With r2SCAN+rVV10, we obtain for Cs3SbS3 [No. 198] a net magnetic moment of 0.00 μB per atom.